Calculated properties

With r2SCAN, we obtain for F-43m AlP with [Be_Al] = 1.5×10²¹ cm⁻³ (6.25% of Al sites) (periodically repeated neutral dopants, lattice constants fixed at the undoped r2SCAN values, no SOC) (remark: not checked against measurements) a scattering potential of the dopant for valence band holes (product of cell volume and r.m.s. matrix element, wave vector change 0.81 Å⁻¹, 0.16 eV from the band edge) of 37 eV Å³.
With HSE06 on r2SCAN geometries, we obtain for a Ga atom (neighbours O at 1.79, 1.86, 1.90 and 1.91 Å; nearest metal Ga at 3.10 Å; 6.5 Å from the defect) at an O vacancy holding one H (charge 0; as H on metal; the missing O was bonded to 3 Ga; nearest metals Ga at 1.5 Å, Ga at 2.0 Å, Ga at 3.0 Å, Ga at 3.2 Å and Ga at 3.3 Å) in amorphous form of Ga2O3 (remark: not checked against measurements; a learned potential made the glass; this method's Ga and In couplings were 30 to 70% too small in two measured radicals; the isotropic part lacks core polarization; this form is never the stable one in HSE06) an A_iso(⁶⁹Ga) of 172 MHz, a ⁶⁹Ga principal hyperfine coupling (smallest in magnitude) of 165 MHz, a principal value of A(⁶⁹Ga) with the second-largest magnitude of 166 MHz and a gallium-69 principal hyperfine parameter A of largest magnitude of 185 MHz.
Calculations on intact adsorbed HfCp(NMe2)3 on bare GaAs(110) (coverage 0.74 per nm²) with r2SCAN on r2SCAN+rVV10 geometries yield a vacuum level (VL) shift due to the adsorbate, referenced to the adsorbate-free surface of -1.16 eV.
Calculations on an O atom (bonded to 3 In and 1 Zn at 1.94 to 2.20 Å) in amorphous indium gallium zinc oxide with an atomic ratio of In:Ga:Zn = 4:1:1 (quenched sample no. 7, free of defects) with HSE06 on r2SCAN geometries (remark: such values missed their lab check; a learned potential made the glass) yield a ¹⁷O NMR quadrupolar coupling parameter C_Q of -2.90 MHz.
With r2SCAN, we obtain for the H_i-V_Hf complex in baddeleyite-type HfO2 (total magnetic moment 0 μB for q = -1 and 1 μB for q = -2, metastable configuration at q = -2) (remark: one charge is never the lowest (negative U); one vibration describes it poorly; from an extrapolated curve; such values missed their lab check) a mean number of phonons emitted (Huang–Rhys factor) on relaxing in charge state -1 from the charge -2 geometry of 36 and a mean number of phonons emitted (Huang–Rhys factor) on relaxing in charge state -2 from the charge -1 geometry of 120.
Calculations on N2H4* on NH-precovered Ir(211), 9.1 NH nm⁻² (supercell area of 1.09 nm²) with rev-vdW-DF2 yield a q_ads (Bader) of 0.21 e, a change in surface work function after adsorption of 0.04 eV and a highest harmonic wavenumber of the adsorbate of 3368 cm-1.
With r2SCAN, we obtain for an O atom (bonded to 1 In, 1 Ga and 1 Zn; 3.62 Å from the defect) at interstitial H (charge +1; as a hydroxyl; nearest metals Zn at 2.3 Å, Zn at 2.4 Å, Zn at 2.5 Å, Ga at 2.6 Å and In at 2.9 Å) in amorphous InGaZnO4 quenched at 3 K/ps (remark: such values missed their lab check; a learned potential made the glass; includes a lasting rearrangement of the glass) a ¹⁷O NMR quadrupolar coupling parameter C_Q of 2.90 MHz and an EFG tensor asymmetry of 0.11.
Calculations on the F_N-As_N complex in alpha-GaN (M_tot = 1 μ_B at q = +1, M_tot = 0 μ_B at q = 0) with HSE06 + one-dimensional multiphonon theory (remark: one charge is never the lowest (negative U); near or past the s-wave limit, so it only shows fast capture; such values missed their lab check badly, and real capture can be far faster) yield a σn(T = 300 K) for direct multiphonon capture of an electron at a defect of charge +1 of 9.1e-13 cm², a σn(T = 150 K) for direct multiphonon capture of an electron at a defect of charge +1 of 1.7e-12 cm², a σn(T = 450 K) for direct multiphonon capture of an electron at a defect of charge +1 of 6.1e-13 cm², an electron capture coefficient Cn at 300 K by direct multiphonon capture, initial charge state +1 of 2.4e-05 cm³/s and an Eσ for electron capture near 300 K, initial charge state q = +1 of -0.02 eV.
Calculations on the gas-phase oxidative addition of HI to NiCl2 to form NiHCl2I with ωB97X-D3(BJ) yield a Hirshfeld atomic charge on nickel in reactant 1 of 0.41 e, an internuclear distance of the reacting I–H bond in the second reactant of 1.61 angstrom, an I–H Mayer bond order in the second reactant (reacting bond) of 0.99 and a Hirshfeld atomic charge q(I) in the second reactant of -0.06 e.
With r2SCAN+rVV10, we obtain for the band of the rock of CH3 bonded to C (mixed with the twist of CH2 bonded to C and Zn; wag of CH2 bonded to C and Zn; the 4th highest in wavenumber of 4 such; 2 modes per cell) at the reacting site before the step ZnEt* → Zn* + Et* (earlier: ZnEt2 dissociates at its bond to Et) on bare Ru(0001) surface (1.0 nm² surface cell) (remark: such values missed their lab check in r2SCAN+rVV10) an intensity-weighted band center in the harmonic approximation of 931 cm-1 and a ν̃_harm with H replaced by ²H of 680 cm-1.
With r2SCAN+rVV10//rev-vdW-DF2, we obtain for Si2H6* scission to SiH3SiH2* + H* on Si-terminated CoSi2 (111) precovered by 2.7 C5H5 (Cp) nm⁻² (supercell area of 1.49 nm²) (remark: the same calculation in rev-vdW-DF2 missed its lab check on clean surfaces' barriers; the layer rearranges into a higher form than its reference, and a lower one may exist; the barrier may be far too high, as the path may not begin at the reactant's lowest pose; the search may have missed a lower arrangement of the layer; DFT didn't follow the whole path) a reverse activation barrier from the separately adsorbed products of 1.64 eV.
With r2SCAN on HSE06 geometries, we obtain for the C_O-C_O complex in alpha-Al2O3 (No. 167) (charge -1, spin 1/2, about C1 symmetry, nucleus: Al with 3 O at 1.79 to 1.84 Å and 2 C at 1.93 to 1.95 Å, 1.95 Å from the atom with the most spin) (remark: the isotropic part lacks core polarization) an isotropic ²⁷Al HFCC of 8.58 MHz and a ²⁷Al anisotropic hyperfine constant b (A∥ = a + 2b) of 15.2 MHz.
With r2SCAN, we obtain for an O atom (bonded to 4 In; 3.93 Å from the defect) at an O vacancy with one H 2.8 Å away (charge -1; as H on metal; the missing O was bonded to 3 In; the metals nearest to the vacant site are In at 1.6 Å, In at 1.8 Å, In at 2.3 Å, In at 3.2 Å and Ga at 3.6 Å) in amorphous In-Ga-Zn oxide (In:Ga:Zn = 3:1:1) (remark: not checked against measurements; a learned potential made the glass; it may ionize in a larger cell; metals trap two of the electrons, and in HSE06 such forms are almost never as stable as charge +1; without the cell's charged background, about 0.2 eV higher per unit of positive charge; with the core hole its sign may differ) an O 1s binding energy shift without final-state effects, relative to the O average in the defect-free film of 0.04 eV and a change in the atom's initial-state O 1s binding energy on introducing the defect of 0.01 eV.
With PBEsol, we obtain for random substitution of copper by titanium in Cu (No. 225) (12.0 for every 100 atomic sites of the perfect crystal) a Fermi-level DOS per atom of 0.52 states/(eV atom).
Calculations on the reaction Y(OCH3)3* + 3 H* (on O) → Y vacancy holding 3 H + Y(OCH3)3(g) at a top Y atom (originally bonded to 5 O) on bare (111) facet of bixbyite-structured Y2O3 (1.94 nm² supercell) with HSE06-D3(BJ)//r2SCAN+rVV10 (remark: not checked against measurements) yield an E_des of the etch product of 7.45 eV.
With PBEsol, we obtain for the band of the rock of CH3 bonded to N (the 2nd highest in wavenumber of 3 such; 3 modes per cell) at the reacting site after the step Ge-H* + Hf(NMe2)4 → Ge-Hf(NMe2)3* + HNMe2 on Ge(111) with each topmost Ge atom capped by a single H (1.2 nm² surface cell) (remark: the product may have lower forms) an intensity-weighted band center in the harmonic approximation of 1098 cm-1.